rhombohedral Al₂PAs (No. 160), (112̄0) surface plane, film thickness 3.9 Å | WC (remark: doubtful: it includes the strain energy of another functional's geometry) | surface energy 0.73 J/m²
rhombohedral NaAlSSe (No. 160), (112̄0) surface plane, film thickness 16.2 Å | r2SCAN meta-GGA (remark: doubtful: it includes the strain energy of another functional's geometry) | surface energy 0.43 J/m²